Computed values

## WTiSiGe$_{3}$ [C2]
HSE06 results
remark: doubtful: it includes the strain energy of another functional's geometry
formation energy: -0.20 eV per atom

## LuY2Co9 [R-3m]
PBEsol results
formation energy: -0.17 eV per atom

## BaCuBiTe3 [P21/m]
HSE06 results
formation energy: -0.84 eV per atom

## Ca$_{2}$IrZn$_{6}$ [P$\bar{3}$m1]
HSE06 results
formation energy: -0.30 eV per atom